r2SCAN+U run on K2Ni2(TeO3)3 [R3m] finished: atomic volume = 15.8 Å^3/atom
HSE run on layered perovskite Ti3La2Ag2O10 finished: calculated electronic band gap = 3.36 eV
GGA-PBE run on InNi2Ho4Ge4 [C2/m, no. 12] finished: formation enthalpy = -0.78 eV/atom
r²SCAN run on Mn3CrNa2As3 [C2/c, no. 15] finished: formation enthalpy = -0.53 eV/atom
r2SCAN+U run on 2H-BaNiO3 [P63/mmc] finished: magnetization M = 0.00 Bohr magnetons per atom
r²SCAN run on AlAu3 [Pm-3m, no. 221], (111) surface plane (remark: perhaps lowered by a distortion) finished: γ_surf = 0.81 J/m^2
r2SCAN+rVV10 run on In2BiTe2 [R-3m, no. 166] finished: elastic shear modulus = 13 GPa, elastic modulus (E) = 34 GPa
r²SCAN run on CuRb2O2 [I4/mmm, no. 139] finished: calculated direct band gap = 0.37 eV
r²SCAN run on ZrNi2Ge2 [I4/mmm] finished: elastic shear modulus = 62 GPa, elastic modulus (E) = 165 GPa
r²SCAN run on CdBiS2Br [C2/m, no. 12] finished: elastic shear modulus = 20 GPa, elastic modulus (E) = 52 GPa
r2SCAN+rVV10 run on K2CrCl4 [P21/c] finished: ρ = 2.40 g/cm3, formation energy ΔE_cp relative to the most competing phases = 13 meV per atom, cohesive energy = 3.49 eV/atom
r²SCAN run on Zr3NiAl3Si2 [P-62m] finished: magnetization M = 0.00 Bohr magnetons per atom
r²SCAN run on NbOsRb2O6 [P-6m2, no. 187] finished: calculated direct band gap = 1.02 eV
HSE run on HfAl4C4 [P-3m1] finished: calculated direct band gap = 1.35 eV
r2SCAN+D4 run on GaTeI7 [Cm] finished: formation enthalpy = -0.29 eV/atom
r²SCAN run on La2Nb2As2O3 [I4/mmm] finished: formation enthalpy = -2.32 eV/atom
GGA-PBE run on Cs5Ag2F8 [Immm] finished: maximum local magnetic moment = 0.52 μ_B, saturation magnetization = 0.03 T, energetic preference for ferromagnetism over the lowest-lying alternative ordering = 0.0 meV per magnetic atom
r2SCAN+U run on FeMgNaF6 [R3, no. 146] finished: ρ = 3.20 g/cm3, formation energy ΔE_cp relative to the most competing phases = 23 meV per atom
r²SCAN run on InN3 [R-3m, no. 166] finished: calculated electronic band gap = 1.50 eV
HSE run on RhMgCaH5 [P42mc, no. 105] finished: calculated electronic band gap = 1.43 eV
r²SCAN run on CrAgF5 [C2/c, no. 15] finished: maximum local magnetic moment = 2.14 μ_B, saturation magnetization = 0.25 T, energetic preference for ferromagnetism over the lowest-lying alternative ordering = 1 meV per magnetic atom
r²SCAN run on GaCu2Ca2 [Immm, no. 71] finished: magnetization M = 0.00 Bohr magnetons per atom
r²SCAN run on PbBaTeO6 [P-6c2, no. 188] finished: atomic volume = 16.6 Å^3/atom
GGA-PBE run on In4Pt4Y3 [Immm, no. 71] finished: magnetization M = 0.00 Bohr magnetons per atom